Computed values

DFT-PBEsol run on Y3Al4 (space group Immm), elements: metals finished: E_form of the lowest-energy stoichiometric antisite pair = 1.74 eV